DFT results

peroxo species hosting self-trapped holes (charge state +2) in amorphous InGaZnO<sub>4</sub> from a 3 K/ps quench, on atoms within a few Å of an O site at the top of the valence band, originally bonded to Ga at 1.86 Å, Zn at 2.01 Å, Ga at 2.08 Å, Zn at 2.16 Å
functional: r2SCAN
remark: a learned potential made the glass; not checked against measurements, and a related check on crystals missed; a single hole may be bound too weakly; one site in one model; includes a lasting rearrangement of the glass; the holes would rather be in the valence band
effective correlation energy U: -0.02 eV